First-principles data

tetragonal PtPd3 (I4/mmm, no. 139); HSE; density of states N(E) averaged over approximately EF ± 0.2 eV: 1.283 states/eV per atom; mean carrier speed at the Fermi energy: 3.463 10⁵ m/s
orthorhombic Ga4Ca2Sr (Immm, no. 71), +2.4% isotropic strain within the (001) plane; r²SCAN; density of states N(E) averaged over approximately EF ± 0.2 eV: 0.548 states/eV per atom; energy relative to the unstrained structure: 7.695 meV atom⁻¹; average of the two in-plane principal stresses (tension taken as positive): 1.714 GPa
HgGaAlSeTe3 (P1); PBEsol+D3(BJ); conduction-band effective mass: 0.12 m₀
orthorhombic AlGaSb2 (Pmm2, no. 25); GGA-PBEsol (remark: without LO-TO splitting); highest optical phonon frequency at Γ: 323 cm-1
Föppl-structure LiO, applied [0001]–[11-20] shear of +3%; GGA-PBEsol; energy relative to the unstrained structure: 0.844 meV atom⁻¹; shear stress σs: 1.129 GPa
tetragonal VGeAs (I4mm, no. 107); optB88-vdW; formation enthalpy: -0.1 eV/atom
Pd4AuCuSn2 (Amm2); SOGGA; density of states N(E) averaged over approximately EF ± 0.2 eV: 0.429 states/eV per atom
trigonal Ni2MnO6 (P-31m, no. 162); B3LYP; theoretical bandgap energy: 2.7 eV
trigonal LuY2LaO6 (P3m1, no. 156), -1.5% isotropic strain within the (0001) plane; WC; theoretical bandgap energy: 3.8 eV
orthorhombic Ta4Ti4SiGe3 (Amm2, no. 38), +2.4% isotropic strain within the (100) plane; rev-vdW-DF2; mean atomic volume: 18 Å3/atom
tetragonal SnTa2 (I4/mmm, no. 139); r²SCAN; ΘD (elastic): 315.6 K
NbRuC (P3m1); optB88-vdW; theoretical bandgap energy: 0.0 eV